| Crystal | Space group | Case | Method | Index of refraction at λ = 589 nm (if hν is below the direct bandgap) | Double refraction at 589 nm (if that is longer than the direct-gap wavelength) |
|---|---|---|---|---|---|
| MoNaCs2F6 | Fm-3m | gap: HSE06, wavelength: 589, thickness: 500 | r2SCAN with independent particles and HSE06's gap, at 589 nm | 1.56 | 0.000 |